{"formula": "Ge", "sg": "Fd-3m", "case": "slip by 1/2[1-10] on the (111) plane, glide-set slip", "xc": "PBEsol on r2SCAN geometries", "remark": "not checked against measurements", "unstable stacking-fault energy, also relaxed sideways [mJ/m²]": 1482}
{"formula": "HfB₂", "sg": "P6/mmm", "case": "slip by 1/3[11-20] on the (0001) plane, interplanar spacing 1.74 Å at the slip plane", "xc": "r2SCAN meta-GGA", "remark": "not checked against measurements", "unstable stacking-fault energy, also relaxed sideways [mJ/m²]": 3089, "normalized displacement at the GSFE curve maximum, with sideways relaxation also allowed": 0.37}
{"formula": "ZnS", "sg": "P6₃mc", "case": "slip by 1/3[2-1-10] on the (0001) plane, shuffle-type slip plane", "xc": "PBEsol on r2SCAN geometries", "remark": "not checked against measurements", "unstable stacking-fault energy, also relaxed sideways [mJ/m²]": 809}
{"formula": "MoSi2", "sg": "I4/mmm", "case": "slip by 1/2[1-11] on (110), between atomic planes 2.25 Å apart, under 2% tensile biaxial strain in the plane", "xc": "LDA on r2SCAN geometries", "remark": "not checked against measurements", "unstable stacking-fault energy, relaxed only along the normal [mJ/m²]": 2275}
{"formula": "BAs", "sg": "F-43m", "case": "slip by 1/2[1-10] on the (111) plane, shuffle set, n = 2×10²⁰ cm⁻³", "xc": "LDA on r2SCAN geometries", "remark": "not checked against measurements", "unstable stacking-fault energy, also relaxed sideways [mJ/m²]": 2717}
{"formula": "GaP", "sg": "F-43m", "case": "slip by 1/2[1-10] on the (111) plane, shuffle set, n = 10×10²⁰ cm⁻³", "xc": "LDA on r2SCAN geometries", "remark": "not checked against measurements", "unstable stacking-fault energy, relaxed only along the normal [mJ/m²]": 1114}
{"formula": "HfN", "sg": "Fm-3m", "case": "slip by 1/2[1-10] on (111)", "xc": "r2SCAN meta-GGA", "remark": "not checked against measurements", "unstable stacking-fault energy, also relaxed sideways [mJ/m²]": 1434, "normalized displacement at the GSFE curve maximum, with sideways relaxation also allowed": 0.73}
{"formula": "Zn", "sg": "P6₃/mmc", "case": "slip by 1/3[-12-10] on the (10-11) plane", "xc": "RPBE on r2SCAN geometries", "remark": "not checked against measurements", "unstable stacking-fault energy, also relaxed sideways [mJ/m²]": 354}
{"formula": "BeSe", "sg": "F-43m", "case": "slip by 1/2[1-10] on the (110) plane", "xc": "HSE06 on r2SCAN geometries", "remark": "not checked against measurements; the true top may lie between two points", "unstable stacking-fault energy, also relaxed sideways [mJ/m²]": 1078}
{"formula": "ZnSe", "sg": "F-43m", "case": "slip by 1/2[1-10] on the (111) plane, glide-set slip", "xc": "HSE06 on r2SCAN geometries", "remark": "not checked against measurements", "unstable stacking-fault energy, also relaxed sideways [mJ/m²]": 708}
{"formula": "ZnO", "sg": "P6₃mc", "case": "slip by 1/3[-12-10] on the (10-10) plane, interplanar spacing 1.87 Å at the slip plane", "xc": "PBEsol on r2SCAN geometries", "remark": "not checked against measurements", "unstable stacking-fault energy, relaxed only along the normal [mJ/m²]": 1095}
{"formula": "Au", "sg": "Fm-3m", "case": "slip by 1/6[11-2] on (111), under 3% tensile strain along the plane's normal, counting the work against that constant stress", "xc": "PBEsol on r2SCAN geometries", "remark": "not checked against measurements", "unstable stacking-fault energy, relaxed only along the normal [mJ/m²]": 51.9, "generalized stacking fault energy (GSFE) at the end of the slip path, relaxed only normal to the fault plane [mJ/m²]": 14.2}
{"formula": "Sc", "sg": "P6₃/mmc", "case": "slip by 1/3[-12-10] on the (10-11) plane", "xc": "RPBE on r2SCAN geometries", "remark": "not checked against measurements", "unstable stacking-fault energy, relaxed only along the normal [mJ/m²]": 506}
{"formula": "GaSb", "sg": "F-43m", "case": "slip by 1/2[1-10] on the (110) plane", "xc": "LDA on r2SCAN geometries", "remark": "not checked against measurements", "unstable stacking-fault energy, also relaxed sideways [mJ/m²]": 915}
{"formula": "GeO₂", "sg": "P4₂/mnm", "case": "slip along [100] on the (001) plane, interplanar spacing 1.44 Å at the slip plane", "xc": "PBEsol on r2SCAN geometries", "remark": "not checked against measurements; the crystal came apart on this path, so it's no barrier to slip", "unstable stacking-fault energy, also relaxed sideways [mJ/m²]": 4541}
{"formula": "Re", "sg": "P6₃/mmc", "case": "slip by 1/3[1-100] on the (0001) plane, 3% out-of-plane compression, with work against the resulting constant stress counted in the energy", "xc": "r2SCAN meta-GGA", "remark": "not checked against measurements", "unstable stacking-fault energy, relaxed only along the normal [mJ/m²]": 753, "normalised shear displacement at the peak of the γ-line, out-of-plane relaxation only": 0.58, "peak restoring shear stress from the GSFE curve, normal-only relaxation [GPa]": 12.04, "generalized stacking fault energy (GSFE) at the end of the slip path, relaxed only normal to the fault plane [mJ/m²]": 219}
{"formula": "AlN", "sg": "P6₃mc", "case": "slip by 1/3[-12-10] on the (10-10) plane, for the 1.79 Å interplanar gap, with 10×10²⁰ valence-band holes per cubic centimetre", "xc": "LDA on r2SCAN geometries", "remark": "not checked against measurements", "unstable stacking-fault energy, relaxed only along the normal [mJ/m²]": 2516}
{"formula": "Si", "sg": "Fd-3m", "case": "slip by 1/2[1-10] on the (111) plane, shuffle plane, p-type with a carrier density of 10×10²⁰ cm⁻³", "xc": "PBEsol on r2SCAN geometries", "remark": "not checked against measurements", "unstable stacking-fault energy, also relaxed sideways [mJ/m²]": 1343}
{"formula": "SiC", "sg": "P6₃mc", "case": "slip by 1/3[2-1-10] on the (0001) plane, 4H polytype, shuffle-set slip, εxx = εyy = −2% (x, y in the slip plane, tension positive)", "xc": "r2SCAN meta-GGA", "remark": "not checked against measurements", "unstable stacking-fault energy, relaxed only along the normal [mJ/m²]": 4237, "normalised shear displacement at the peak of the γ-line, out-of-plane relaxation only": 0.5, "peak restoring shear stress from the GSFE curve, normal-only relaxation [GPa]": 45.28}
{"formula": "Mg", "sg": "P6₃/mmc", "case": "slip by 1/3[-12-10] on the (10-11) plane", "xc": "LDA on r2SCAN geometries", "remark": "not checked against measurements", "unstable stacking-fault energy, relaxed only along the normal [mJ/m²]": 337}
{"formula": "TiGe₂", "sg": "Fddd", "case": "slip by 1/2[1-10] on the (001) plane, glide-plane interlayer distance 2.19 Å, b the shortest and c the longest cell axis", "xc": "LDA on r2SCAN geometries", "remark": "not checked against measurements", "unstable stacking-fault energy, also relaxed sideways [mJ/m²]": 1206}
{"formula": "ZnTe", "sg": "F-43m", "case": "slip by 1/6[11-2] on (111), in the glide set, under 3% tensile strain along the plane's normal, counting the work against that constant stress", "xc": "LDA on r2SCAN geometries", "remark": "not checked against measurements", "unstable stacking-fault energy, relaxed only along the normal [mJ/m²]": 637, "generalized stacking fault energy (GSFE) at the end of the slip path, relaxed only normal to the fault plane [mJ/m²]": 21.5}
{"formula": "Hf", "sg": "P6₃/mmc", "case": "slip by 1/3[-12-10] on the (10-10) plane, 3% out-of-plane compression, with work against the resulting constant stress counted in the energy", "xc": "RPBE on r2SCAN geometries", "remark": "not checked against measurements", "unstable stacking-fault energy, relaxed only along the normal [mJ/m²]": 498}
{"formula": "AlSb", "sg": "F-43m", "case": "slip by 1/6[11-2] on (111), in the glide set, under 2% compressive biaxial strain in the plane", "xc": "r2SCAN meta-GGA", "remark": "not checked against measurements", "unstable stacking-fault energy, relaxed only along the normal [mJ/m²]": 1210, "normalised shear displacement at the peak of the γ-line, out-of-plane relaxation only": 0.5, "peak restoring shear stress from the GSFE curve, normal-only relaxation [GPa]": 16.19, "generalized stacking fault energy (GSFE) at the end of the slip path, relaxed only normal to the fault plane [mJ/m²]": 22.5}